Li4CaSn4Te7 (space group P-3m1) by an independent-particle absorption spectrum (r2SCAN+rVV10, shifted to HSE06's gap) -> birefringence at 589 nm 0.406, n(589 nm) 5.21, calculated absorption onset relative to the band gap 0.24 eV
BS2 (space group Cm) by an independent-particle absorption spectrum (r2SCAN, shifted to HSE06's gap) -> birefringence at 589 nm 0.756, n(589 nm) 2.12, calculated absorption onset relative to the band gap 0.73 eV
SiCN (space group Pbcn) by an independent-particle absorption spectrum (r2SCAN+rVV10, shifted to HSE06's gap) -> birefringence at 589 nm 3.041, n(589 nm) 3.24, calculated absorption onset relative to the band gap 0.02 eV
HgIn2Se2 (space group P-3m1) by an independent-particle absorption spectrum (r2SCAN+rVV10, shifted to HSE06's gap) -> birefringence at 589 nm 0.137, n(589 nm) 3.35, calculated absorption onset relative to the band gap 0.06 eV